First-principles data

formula  symmetry  system  method  remark  result
MgCd3Zn2S6 (magnesium cadmium zinc sulfide)  P31m  (10-10) face, t_film = 6.0 Å  HSE06  -  nearest-neighbor distance averaged over all atoms 2.355 Å; distance between the top and bottom atomic planes of the slab 4.374 Å; minimum distance between any two atoms 2.256 Å
CHf4O2Zr2  C2/m  -  LAK  doubtful: it includes the strain energy of another functional's geometry  mixing energy relative to Zr6CO2 and Hf6CO2 in the P-31m structure -1.115 meV/atom
orthorhombic copper germanium selenide(010) surface  Imm2  t_film = 17.5 Å  PBEsol  -  surface energy 0.35 J/m2
Ru-Cu-Zn compound RuCuZn2  R-3m  -  HSE06  -  calculated band gap 0.00 eV